[HSE] K2UTiTe4 (P2/m): computed band gap = 0.71 eV